First-principles data

crystal & system & method & remark & segregation energy at the most stable site, relative to a substitutional site in bulk WSi$_2$ (negative = favorable segregation) [eV] \\
\hline
B substitution for Si at the (112)[1$\bar{1}$0] symmetric tilt GB in C11b-type WSi$_2$ & 0.82 nm² per solute atom & r2SCAN meta-GGA & not checked against measurements; the solute relaxes over 1 Å off that site & -1.51 \\